DFT results

crystal	symmetry	functional	ΔH_f [eV atom⁻¹]
Y4BiS3	I4/mmm	DFT-LDA	-1.88
Hf2TaPtS8	P3m1	optB88-vdW	-1.31